First-principles data

Within HSE06, a complex of a phosphorus atom occupying a silicon lattice site and a titanium atom occupying a silicon lattice site (P_Si–Ti_Si) in β-silicon nitride (ground-state structure at each charge state q) (remark: the supercell may bias an open shell's anisotropy; not checked against measurements) is found to have a strain derivative of the defect formation energy, dE_f/dε, for biaxial tension in the (001) plane, q = -2, E_F at the VBM of -343 meV/%, a strain derivative of the defect formation energy for uniaxial stress along [100] (tensile strain positive), charge state -2, E_F at the VBM, minimum over defect orientations of -196 meV/% and a maximum strain derivative of the defect formation energy over orientations, uniaxial tension along [100], charge state -2, Fermi level at the VBM of -48 meV/%.

N2H4* → NH2NH* + H* on Ru(10-15) with 2.4 Me-amd per nm² (1.69 nm² cell, Me-amd: N,N'-dimethylacetamidinate) was studied in harmonic transition-state theory on optB88-vdW//rev-vdW-DF2 (remark: the same calculation in rev-vdW-DF2 missed its lab check on clean surfaces' barriers; the barrier may be too high, as the path starts above the reactants' lowest state), where its log10(k_f/s⁻¹) at 200 °C equals 6.2, its log10(k_f/s⁻¹) at 300 °C equals 7.4, its log10(k_f/s⁻¹) at 400 °C equals 8.4 and its log10 of the reverse reaction rate per site in s⁻¹ at unit coverages and 300 °C equals 5.4.

the reaction Al(acac)(CH3)2* → Al(acac)(CH3)* + CH3* on Ni(111) (acac: acetylacetonate) was studied in r2SCAN+rVV10//rev-vdW-DF2 (remark: this method puts whole depositions too far uphill; a pose with a barely broken bond is lower), where its reaction energy for separately adsorbed reactants and products equals -0.53 eV.

Within HSE06-D3(BJ)//r2SCAN+rVV10, the reaction H(g) + F* → HF(g) (abstraction by a radical) at a surface C atom on (111) surface of diamond covered with hydrogen except at the reaction site (with an H-terminated C neighbour, 0.88 nm² supercell) (remark: r2SCAN+rVV10 missed its lab check on barriers) is found to have a forward reaction barrier from the adsorbed state of 0.92 eV, a saddle-point energy relative to the separated reactants of 0.90 eV, a reverse barrier from the adsorbed products of 1.81 eV and an overall energy barrier including desorption (largest rise from any state to a later one) of 0.92 eV.

a single Ag adatom on θ-TaN(0001) carrying a complete NH layer on the next N sites was studied in transition-state theory on RPBE (remark: the same calculation in r2SCAN+rVV10 missed its lab check on barriers; the search for paths was incomplete; an idealized termination; the prefactor is assumed, and may be tenfold off; only a scale, as the barrier is under 3 kT), where its surface-diffusion hop rate per path, lowest-barrier direction, 25 °C equals 6e+12 s⁻¹, its surface-diffusion hop rate per path, lowest-barrier direction, 100 °C equals 7.5e+12 s⁻¹, its surface-diffusion hop rate per path, lowest-barrier direction, 250 °C equals 1.1e+13 s⁻¹ and its surface-diffusion hop rate per path, lowest-barrier direction, 400 °C equals 1.4e+13 s⁻¹.

A chlorine atom occupying an antimony lattice site (Cl_Sb) in ordered AlSb0.5As0.5 in P-4m2 (ordered phase of the alloy) was studied in r2SCAN+rVV10 with HSE06 band edges (remark: spin-orbit coupling matters here, and is left out), where its (2+/0) CTL above the VBM equals 0.58 eV and its (2+/0) CTL below the CBM equals 0.75 eV.

Within LAK ΔSCF on r2SCAN geometries, a Ga atom (with a share of the trapped electrons; neighbours O at 1.85, 1.97 and 2.01 Å; nearest metal Ga at 2.51 Å; 1.44 Å from the defect) at an O vacancy (charge 0; the missing O was bonded to 3 Ga; nearest metals Ga at 1.3 Å, Ga at 1.4 Å, Ga at 3.0 Å, Ga at 3.2 Å and Ga at 3.5 Å) in amorphous gallium-zinc oxide (5:1 Ga:Zn) (remark: not checked against measurements; a learned potential made the glass; includes a lasting rearrangement of the glass) is found to have an E_B(Ga 2p) − ⟨E_B(Ga 2p, defect-free film)⟩ of -0.11 eV.

Y on In's site in bixbyite In2O3 in Ia-3 (on the In site with 6 O neighbours at a mean 2.19 Å, net spin 1 μB at charge +1 and 0 μB at charge 0) was studied in HSE06 + one-dimensional multiphonon theory (remark: the host also self-traps holes; from an extrapolated curve; such values missed their lab check badly, and real capture can be far faster), where its direct NMP hole capture cross section, 300 K, charge state 0 equals 1.5e-17 cm², its direct NMP hole capture cross section, 150 K, charge state 0 equals 1.1e-18 cm², its direct NMP hole capture cross section, 450 K, charge state 0 equals 5e-17 cm², its hole capture coefficient C_p at 300 K by direct multiphonon capture, initial charge state 0 equals 8.1e-11 cm³/s and its thermal activation energy of σ_p near 300 K, hole capture by the defect in charge state 0 equals 0.09 eV.

the gas-phase oxidative addition NbCp(CO)3 + SiH2Cl2 → NbH(SiHCl2)Cp(CO)3 was studied in transition-state theory with Eckart tunneling on PW6B95-D3(BJ)//ωB97X-D3(BJ) (remark: the same calculation in ωB97M-V missed its lab check on rates; in ωB97M-V at 300 °C it's limited by collisions, so only an upper bound; overstated, as the saddle lies below the reactants; may be far slower at low pressure), where its log10(k_∞/cm³ molecule⁻¹ s⁻¹) at 100 °C equals -9.6, its log10(k_∞/cm³ molecule⁻¹ s⁻¹) at 200 °C equals -9.5, its log10(k_∞/cm³ molecule⁻¹ s⁻¹) at 300 °C equals -9.5 and its log10(k_∞/cm³ molecule⁻¹ s⁻¹) at 400 °C equals -9.5.

Within PBEsol (partly with r2SCAN force constants) + T-matrix and Boltzmann transport, nitrogen in an interstitial position (N_i) in zinc(II) oxide (ZnO) (charge state +1, 2 unpaired electrons, free-carrier scattering neglected, defect concentration 1 × 10²⁰ cm⁻³) (remark: the same calculation in r2SCAN missed its lab check on dopants that give free carriers; the defect's scattering is probably a little low; leaves out scattering by the defect's spin or reorientation; from a small supercell, whose images affect the defect strongly) is found to have a defect contribution to the mean phonon scattering rate at 1.5 THz of 1.9 ns⁻¹, a defect contribution to the mean phonon scattering rate at 2 THz of 11 ns⁻¹, a defect contribution to the mean phonon scattering rate at 3 THz of 48 ns⁻¹ and a defect contribution to the mean phonon scattering rate at 4 THz of 42 ns⁻¹.

A chromium atom occupying a titanium lattice site (Cr_Ti) in antiferrodistortive strontium titanium oxide (spin magnetic moments of 0 and 1 μB in charge states +2 and +1, respectively) was studied in DD-r2SCAN (remark: the same atoms are lower as another defect; depends on the cell's size; the host itself traps this carrier about as well; may include a distortion of the host itself), where its (2+/+) CTL above the VBM equals 0.67 eV and its (2+/+) CTL below the CBM equals 3.08 eV.

the transition state of the gas-phase protolysis MoF6 + CH3CH2OH → Mo(CH3CH2O)F5 + HF (singlet path) was studied in ωB97X-D3(BJ), where its r(Mo–F) for the bond being broken equals 2.23 Å, its Mayer bond order (MBO) of the Mo–F bond being broken equals 0.48, its r(H–O) for the bond being broken equals 1.27 Å, its Mayer bond order (MBO) of the H–O bond being broken equals 0.36, its d(Mo–O) of the forming bond equals 2.01 Å and its MBO of the forming Mo–O bond equals 0.77.

Within HSE06, Zr on Si's site in HfSiO4 in I41/amd (remark: less sure for a partly filled d or f shell; the carriers may be the host's own; a charge may not be stable; the host's gap may be too narrow) is found to have a (4+/3+) CTL above the VBM of 0.60 eV, a (4+/3+) CTL below the CBM of 6.65 eV, a (0/2−) CTL above the VBM of 6.60 eV and a (0/2−) CTL below the CBM of 0.64 eV.

Within LDA, Al,H-codoped monoclinic ZrO2 (P21/c) with Al on 6.25% of cation sites and H on 3.12% of anion sites (relaxed lattice parameters and positions (zero stress), one Zr30Al2O62H2 SQS, no configurational averaging) is found to have a direction-averaged clamped-strain static permittivity of 18.9, a lowest eigenvalue of the clamped static dielectric tensor of 15.7, an intermediate principal component of the static permittivity tensor (clamped) of 19.4 and an ε_max^S (static, largest principal value) of 21.5.

The band of the Si-O stretch of O bonded to Mo and Si (mixed with the symmetric Mo-O stretch of O bonded to Mo; Mo-O stretch of O bonded to Mo and Si; one mode per cell) at the reacting site after the step O-SiMe3* + MoO2Cl2 → O-MoO2Cl* + SiMe3Cl (earlier: SiMe3(NMe2) binds at O-H and loses NMe2 as HNMe2) on (101)-oriented alpha-cristobalite SiO2 with 4.9 Q3 Si-OH surface sites per nm² (computational cell 1.6 nm² in area) was studied in PBEsol (remark: not checked against measurements; the product may have lower forms), where its I_IR per cell (E ⊥ surface) equals 250 km/mol.

A Ga atom (bonded to 4 O; 3.27 Å from the defect) at an O vacancy with one H 2.2 Å away (charge -1; as H on metal; the missing O was bonded to 3 Ga; the metals nearest to the vacant site are Ga at 1.6 Å, Ga at 1.6 Å, Ga at 2.5 Å, Ga at 3.2 Å and Ga at 3.3 Å) in a-In–Ga–Zn–O with cation ratio In:Ga:Zn = 1:3:2 was studied in r2SCAN (remark: such values missed their lab check; a learned potential made the glass; metals trap two of the electrons, and in HSE06 such forms are almost never as stable as charge +1), where its ⁷¹Ga quadrupole coupling constant (C_Q) equals 22.3 MHz and its quadrupole asymmetry parameter η equals 0.83.

Within LAK on r2SCAN geometries, a Zn atom (bonded to 4 O; 3.91 Å from the defect) at interstitial H (charge -1; as H on metal; nearest metals Zn at 1.7 Å, Zn at 1.9 Å, Zn at 2.5 Å, Zn at 2.8 Å and Zn at 3.1 Å) in amorphous In-Ga-Zn oxide (In:Ga:Zn = 2:1:3) (remark: such values missed their lab check; a learned potential made the glass; usually not the lowest form at this charge; includes a lasting rearrangement of the glass) is found to have a ⁶⁷Zn quadrupole coupling constant (C_Q) of 20.2 MHz.

Within ωB97M-V//ωB97X-D3(BJ), the pre-reaction complex of the gas-phase ligand exchange Sc(CH3)Br2 + Al(CH3)3 → Sc(CH3)2Br + Al(CH3)2Br (spin singlet) (remark: not checked against measurements) is found to have a relative enthalpy at 298 K (vs. separated reactants) of -161.9 kJ/mol.

Within r2SCAN ΔSCF, a complex of a chlorine atom occupying an oxygen lattice site and a germanium atom occupying an aluminum lattice site (Cl_O–Ge_Al) in sapphire (aluminium oxide) (charge -2, atom: Al with 4 O at 1.84 to 2.37 Å, 2.5 Å from the defect) (remark: such values missed their lab check, which had only other elements) is found to have an initial-state Al 2p binding-energy shift with respect to the pristine crystal of -1.01 eV.

An O atom (neighbours Zn at 1.90 Å (which has 4 O), Zn at 2.01 Å (5 O), In at 2.06 Å (5 O); 3.16 Å from the defect) at an O vacancy holding one H (charge -1; as H on metal; the missing O was bonded to 3 In and 1 Zn; nearest metals Zn at 1.7 Å, In at 1.9 Å, In at 2.7 Å, Zn at 3.1 Å and In at 3.2 Å) in a-In–Ga–Zn–O with cation ratio In:Ga:Zn = 5:1:6 was studied in HSE06 ΔSCF on r2SCAN geometries (remark: not checked against measurements; a learned potential made the glass; metals trap two of the electrons, and in HSE06 such forms are almost never as stable as charge +1; without the cell's charged background, about 0.2 eV higher per unit of positive charge), where its E_B(O 1s) − ⟨E_B(O 1s, defect-free film)⟩ equals -1.02 eV.

Within RPBE-D3//r2SCAN+rVV10, SiHMe3 adsorbed on hydroxylated monoclinic HfO2(001), with 7.6 bridging OH per nm² (intact molecule, surface coverage 0.95 nm^-2) (remark: not checked against measurements) is found to have an adsorption energy (negative if bound) of -0.65 eV.

An ordered monolayer of the amine C12H27N (R-NH2 → RNH2*, R = dodecyl) on bare rutile GeO2(110) (2.8 molecules per nm², 1 per cell) was studied in rev-vdW-DF2 (remark: this kind of calculation missed its lab check; sensitive to the slab's thickness), where its height of the monolayer's topmost atom above that of the uncoated surface, excluding hydrogen atoms equals 8.2 Å.

Within r2SCAN with semicore states, an O atom (bonded to 2 In and 2 Zn at 1.98 to 2.27 Å) in amorphous indium-zinc oxide (2:1 In:Zn) (undefected host, quenched structure no. 4) (remark: such values missed their lab check; a learned potential made the glass; the sign means little, as η is near 1) is found to have a nuclear quadrupole coupling constant C_Q of ¹⁷O of -2.60 MHz.

indium- and tungsten-doped TiO2 anatase (2 In and 1 W in place of titanium in 16 formula units) (stress-free C2 cell, most stable atomic arrangement found, axes from the ideal anatase lattice (a ≤ b), evaluated for a single domain at 0 K with strain clamped) was studied in PBEsol (remark: the same calculation in r2SCAN+rVV10 missed its lab check; seems to include a switch that may be irreversible; the cell is polar, so this may be a frozen ferroelectric's response), where its secant permittivity along b between ±1 MV/cm equals 84.2, its polarisation response to a 1 MV/cm field along b, in the less polarisable sense equals 4.57 μC/cm², its energy-storage density W at E = 1 MV/cm (E ∥ b, stiffer polarity) equals 2.25 J/cm³, its induced polarization ΔP at E = 1 MV/cm in the more polarizable sense of b equals 10.16 μC/cm² and its volumetric capacitive energy density at 1 MV cm⁻¹ along b, for the field sign giving the larger induced polarization equals 2.42 J/cm³.

Within r2SCAN, a Ga atom (bonded to 4 O; 2.93 Å from the defect) at an O vacancy (charge +2; the missing O was bonded to 1 Ga and 2 Zn; nearest metals Ga at 2.3 Å, Zn at 2.4 Å, Zn at 2.9 Å, Ga at 2.9 Å and Ga at 3.1 Å) in amorphous gallium-zinc oxide (1:1 Ga:Zn) (remark: not checked against measurements; a learned potential made the glass; without the cell's charged background, about 0.2 eV higher per unit of positive charge; with the core hole its sign may differ) is found to have an initial-state Ga 1s core-level binding energy shift relative to the Ga average in the defect-free film of 0.05 eV and a Ga 1s binding energy shift in the initial-state approximation, relative to the same atom without the defect of 0.25 eV.

Within PBEsol, CoFe in Pm-3m (in shear on (112) along [-1-11], other stresses relaxed) is found to have a ΔV/V_0 at shear strain γ = 19.2% of -0.1 % and a ΔV/V_0 at shear strain γ = 21% of -0.2 %.

(Ga, W) co-doped rutile TiO2 with 2 Ga and 1 W on Ti sites in 16 formula units (energetically lowest arrangement found, zero-stress geometry, Fmm2, a_rutile ≤ b_rutile (ideal rutile cell)) was studied in PBEsol (remark: not checked against measurements; the cell is polar, so this may be a frozen ferroelectric's response; undoped rutile TiO2 comes out much too soft; includes local shifts around the defects), where its ionic polarisation using formal charges equals 4.5 μC/cm².

Within optB86b-vdW on r2SCAN geometries, vacancy-mediated niobium diffusion in ruthenium aluminide (RuAl) in Pm-3m (initial configuration Nb on Ru site plus V(Ru), ground-state pair has Nb shifted to the Al site) (remark: not checked against measurements; the host rearranges differently round the pair and the lone vacancy) is found to have a binding energy of the solute–vacancy pair (positive values mean binding) of 0.54 eV.

A complex of a chlorine atom occupying an oxygen lattice site and an yttrium atom occupying a zirconium lattice site (Cl_O–Y_Zr) in baddeleyite (zirconium oxide) (charge -1, spin 1/2, on the O site with 3 Zr at a mean 2.09 Å, about C1 symmetry, nucleus: O with 4 Zr at 2.15 to 2.29 Å, 3.76 Å from the atom with the most spin) was studied in HSE06, where its isotropic ¹⁷O hyperfine constant A_iso equals -0.72 MHz, its axial component of the ¹⁷O hyperfine tensor, (A∥ − A_iso)/2 equals -2.34 MHz, its ¹⁷O C_Q equals -0.48 MHz, its η equals 0.75, its ∫(ρ↑ − ρ↓) dV over the atom's Voronoi cell equals 0.023 electrons and its atomic p spin population ρ_p (PAW sphere) equals 0.008 electrons.

A gallium atom occupying a beryllium lattice site (Ga_Be) in wurtzite beryllia in P6_3mc (defect charge of -1) was studied in HSE06, where its smallest eigenvalue of the on-site force-constant matrix of Ga equals 12.3 eV/Å², its on-site force constant of Ga along the intermediate principal axis equals 12.3 eV/Å² and its largest eigenvalue of the on-site force-constant matrix of Ga equals 14.7 eV/Å².

Within r2SCAN-D4//ωB97X-D3(BJ), an intermediate complex in the ligand exchange ScBr3 + BCl3 → ScBr2Cl + BBrCl2 in the gas phase (2S+1 = 1, both reactant-side and product-side bonds present) (remark: not checked against measurements) is found to have a relative enthalpy at 298 K (vs. separated reactants) of -47.8 kJ/mol.

Randomly distributed substitutional In on Rh sites in metallic rhodium (Rh) in Fm-3m (2.9 defects per 100 lattice sites, static lattice, directionally averaged) was studied in r2SCAN + Kubo-Greenwood on PBEsol geometries, where its electrical resistivity in the T → 0 limit equals 9.5 uOhm cm and its specific residual resistivity of the defects ρ_0/c equals 3.3 μΩ cm per % of sites.